Compound, Symmetry, Case, Theory, Remark, Result
gaseous CoCl(tmeda)⁺, -, "quartet, cation of: chloro(tetramethylethylenediamine)cobalt", ωB97X-D3(BJ), -, Hirshfeld charge on Co 0.40 e; Hirshfeld charge on Cl -0.22 e; Hirshfeld charge on the tetramethylethylenediamine ligand 0.82 e; Hirshfeld spin population ρ_spin(Co) 2.66; Hirshfeld spin population ρ_spin(Cl) 0.17; Hirshfeld spin population on the tetramethylethylenediamine ligand 0.17
monoclinic hafnium(IV) oxide, P21/c, "Si-H pair (Si_Hf–H_i), charge state +1", r2SCAN meta-GGA, such values missed their lab check, "O 1s binding energy shift relative to defect-free bulk in the initial-state approximation (single atom 1.2 Å from the defect centre) 0.83 eV; O 1s binding energy shift relative to defect-free bulk in the initial-state approximation (single atom 1.9 Å from the defect centre) 0.91 eV; ΔE_B(O 1s) relative to the perfect crystal (initial state, mean of 2 atoms 2.2 Å from the defect centre) 0.81 eV; O 1s binding energy shift relative to defect-free bulk in the initial-state approximation (single atom 2.5 Å from the defect centre) -0.35 eV; O 1s binding energy shift relative to defect-free bulk in the initial-state approximation (single atom 2.6 Å from the defect centre) 0.90 eV; O 1s binding energy shift relative to defect-free bulk in the initial-state approximation (single atom 2.7 Å from the defect centre) -0.43 eV"
SiH2Br(ads) on hex. MoSi2(10-11) (Si-term.), -, -, r²SCAN+rVV10//rev-vdW-DF2, "the same calculation in rev-vdW-DF2 missed its lab check; some starts fell apart, so it may be short-lived", "E_form (ref. SiH4(g), HBr(g), H2(g)) -1.57 eV"
bare Mo(110) surface, -, "band of the skeletal bend at S bonded to C and three Mo (mixed with the Mo-S stretch of S bonded to C and three Mo; skeletal bend at Mo bonded to 10 Mo and S; one mode per cell) at the reacting site after the step EtSH → SEt* + H* (EtSH dissociates at a bond to H), computational cell 1.1 nm² in area", r²SCAN+rVV10, not checked against measurements; the product may have lower forms, "integrated IR absorption intensity per cell, polarised along the surface normal 0.0 km/mol"
reaction Ru(acac)2(CO)2* → Ru(CH3C(O)CHC(CH2)O)(acac)(CO)2* + H* on Ru(0001), -, acac: acetylacetonate, rev-vdW-DF2, this method puts whole depositions too far uphill, "surface reaction energy ΔE, each adsorbate in its own cell -1.63 eV"
α-AlF3(01-12) with one extra AlF3 formula unit, -, "ligand transfer F* + SiCl4 → Cl* + SiFCl3, which hands Cl to the added Al atom (originally bonded to 5 F; already with 1 Cl in place of as many F), periodic surface cell, 1.92 nm² in area", transition-state theory on HSE06-D3(BJ)//r²SCAN+rVV10, r2SCAN+rVV10 missed its lab check on barriers; a lower path may exist; the barrier may be largely the molecule's release from another site, "log10 of the reaction rate per free site (s⁻¹) from the gas at 1 Torr and 150 °C -7.0; log10 of the reaction rate per free site (s⁻¹) from the gas at 1 Torr and 250 °C -5.3; log10 of the reaction rate per free site (s⁻¹) from the gas at 1 Torr and 350 °C -4.2; base-10 logarithm of the forward rate constant in s⁻¹ at 150 °C, with the adsorbed state as the initial state -2.6; base-10 logarithm of the forward rate constant in s⁻¹ at 250 °C, with the adsorbed state as the initial state 0.3; base-10 logarithm of the forward rate constant in s⁻¹ at 350 °C, with the adsorbed state as the initial state 2.3"
ferroelectric o-phase (Pca21) Hf0.5Zr0.5O2 (001) layer between two grounded Nb-terminated NbN (111) contacts, -, "8 cation planes thick, ordered alloy, rock-salt NbN strained to fit the film, abrupt single-domain model, polarization counted from cubic fluorite, at the interface that the polarization points toward", r²SCAN+rVV10, not checked against measurements; an electrode reconstructed; the film reconstructed here, 2D density of Hf(film)···N(electrode) close contacts 1.3 per nm²; length of the shortest contact between hafnium in the film and nitrogen in the electrode 2.35 Å; mean interfacial bond length between film Hf and electrode N 2.35 Å; 2D density of Hf(film)···Nb(electrode) close contacts 12.6 per nm²; length of the shortest contact between hafnium in the film and niobium in the electrode 2.90 Å; mean interfacial bond length between film Hf and electrode Nb 3.40 Å
cubic W (wolfram), Im-3m, substitutional Cu (CuW), optB86b-vdW on r²SCAN geometries, not checked against measurements, solution energy of Cu relative to bulk Cu 1.40 eV